First-principles data

Within MACE-MPA-0 (machine-learned potential), SnCuO₂ (space group Pm) (remark: doubtful: it includes the strain energy of another functional's geometry) is found to have a formation energy of -0.9 eV/atom.
Ag₃IBr₂ (space group P3̄m1) was studied in DFT-r2SCAN, where its formation energy equals -0.5 eV/atom.
Within DFT-PBEsol, HfZrAl₆ (space group I4mm) is found to have a formation energy of -0.5 eV/atom.
Ta₄Nb₂N₃ (space group Cm) was studied in DFT-PBE (remark: doubtful: it includes the strain energy of another functional's geometry), where its formation energy equals -0.9 eV/atom.
Lu₂In₃Sn₃ (space group Pmm2) was studied in DFT-PBE, where its formation energy equals -0.3 eV/atom.
WMo₂N₃ (space group C2/m) was studied in PET-MAD-S 1.6 (machine-learned potential), where its formation energy equals -0.4 eV/atom.
Ti₄MoN₃ (space group P6₃/mmc) was studied in PET-OMat-S (machine-learned potential), where its formation energy equals -1.3 eV/atom.
Within DFT-PBE, TaAs₂ (tantalum diarsenide) (space group I4/mmm) is found to have a formation energy of -0.2 eV/atom.
Experimentally, ZrO2 (monoclinic, P21/c) has a formation enthalpy of -258.5 kcal/mol, or -3.737 eV/atom (298 K). Within SevenNet-l3i5 (machine-learned potential), rutile-type ZrO2 (space group P42/mnm) is found to have a formation energy of -3.3 eV/atom.
Within PET-OMAD-S (machine-learned potential), WGeSi (space group Cm) is found to have a formation energy of -0.2 eV/atom.
YAl₃O₆ (space group R3) was studied in DFT-PBE (remark: doubtful: it includes the strain energy of another functional's geometry), where its formation energy equals -3.0 eV/atom.
Within PET-OMat-S (machine-learned potential), CuPbP₂ (space group I4̄2d) is found to have a formation energy of 0.1 eV/atom.
ZrPtS₄ (space group P2/m) was studied in DFT (LDA) (remark: doubtful: it includes the strain energy of another functional's geometry), where its formation energy equals -1.0 eV/atom.
Within DFT-PBEsol, Zn4TeSe2S (space group P-42m) is found to have a formation energy of -0.6 eV/atom.
Within PBE+U, SbFe₇O₁₂ (space group Cm) is found to have a formation energy of -1.6 eV/atom.
Within DFT-PBEsol, TaMo5N6 (space group C2/m) (remark: doubtful: it includes the strain energy of another functional's geometry) is found to have a formation energy of -0.7 eV/atom.
TlSe-type thallium indium disulfide was studied in DFT-r2SCAN, where its formation energy equals -0.7 eV/atom.
Ru₄Ir₃ (space group R3̄m) was studied in DFT-r2SCAN (remark: doubtful: it includes the strain energy of another functional's geometry), where its formation energy equals 0.0 eV/atom.
Within DFT-PBE, CsGaF₄ (space group I4̄m2) is found to have a formation energy of -2.6 eV/atom.
SbSn₂ (space group P2) was studied in DFT-r2SCAN (remark: doubtful: it includes the strain energy of another functional's geometry), where its formation energy equals 0.1 eV/atom.
Within PBE+D3(BJ), Ga₈Te₃Se₃S₂ (space group P3m1) is found to have a formation energy of -0.5 eV/atom.
Within DFT-PBE, V₃Al (space group Pm3̄n) (FM) is found to have a formation energy of -0.1 eV/atom.
AlGaO₃ (space group R32) was studied in DFT-PBE (remark: doubtful: it includes the strain energy of another functional's geometry), where its formation energy equals -2.4 eV/atom.
Within DFT (LDA), Sn3Si (space group R3m) (remark: doubtful: it includes the strain energy of another functional's geometry) is found to have a formation energy of 0.1 eV/atom.